Al diffusion along the coincidence interface of Cu(111) with bcc Ta(110) (matched at 14:10 surface cells, rotated by 10.2°, Ta strained by 3.1% and -2.7%) was studied in DFT-PBEsol (remark: the same calculation in r2SCAN missed its lab check; an idealized interface), where its energy of the substitutional Al above the most stable state of Al there equals 0.00 eV and its energy of the pair of substitutional Al and a vacancy on Cu sites above the most stable state of Al there equals 0.54 eV.